- Ag2F5H2 in Immm, (100) slab, t_film = 7.1 Å: DFT-HSE06 calculated band-gap energy 1.16 eV
- MoO2Sc in R-3m: r²SCAN+rVV10 calculated band-gap energy 0.00 eV
- GeO4Ra2 in I4/mmm, (001) slab, t_film = 13.3 Å: DFT-HSE06 calculated band-gap energy 2.88 eV
- Pd4Ag in Immm, (001) surface, 13.8 Å film: HISS calculated band-gap energy 0.00 eV
- PtY5Zn4 in P4/mmm, (101) slab, t_film = 13.8 Å: DFT-HSE06 calculated band-gap energy 0.00 eV
- Pd3Ag2Sn in Cmmm: DFT-HSE06 calculated band-gap energy 0.00 eV
- Ba2MgAu6Si in R-3m: HSEsol calculated band-gap energy 0.00 eV
- Cd2OSe in I-42d: DFT-HSE06 calculated band-gap energy 0.86 eV
- Sn3Si3N8 in Pm: CAM-B3LYP calculated band-gap energy 6.18 eV
- Ba6N2P in C2/m, (010) slab, t_film = 6.2 Å: DFT-HSE06 calculated band-gap energy 0.00 eV
- bct tin in I4/mmm, (001) slab, t_film = 11.8 Å: DFT-HSE06 calculated band-gap energy 0.00 eV [observed: bulk Sn (α): band gap = 0.0 eV (0 K, direct)]
- As3BiS6 in P2_1/m: HSE06+D3 calculated band-gap energy 1.40 eV
- silicon in C2/m, (110) slab, 10.8 Å slab, dangling bonds saturated with H: mTASK calculated band-gap energy 2.83 eV [observed: bulk Si (diamond, Fd-3m): band gap = 1.11 eV (298 K)]
- TaS3 in P21/m: r²SCAN+D3(BJ) calculated band-gap energy 0.16 eV [observed: TaS3 (phase not stated): optical gap = 0.16 eV (charge density wave state, full gap 2Delta, optical conductivity)]
- Ba3In7Mg2 in R-3m: HSE03 calculated band-gap energy 0.00 eV
- TaMo3 in Fm-3m: DFT-HSE06 calculated band-gap energy 0.00 eV